Calculated properties

Task: estimate the transition-state theory on HSE06-D3(BJ)//r²SCAN+rVV10 result for the reaction NH2* + H2O2 → OOH* + NH3 (surface group's replacement) on amorphous Si3N4 with 4.3 NH2 and 4.3 NH per nm² (periodic cell with a 1.16 nm² cross section) (remark: not checked against measurements; its edge-sharing tetrahedra may be unusually reactive; one patch of a glass that a learned potential made).
Answer: log10 of the rate constant (s⁻¹) for reaction from the adsorbed state at 400 °C 2.4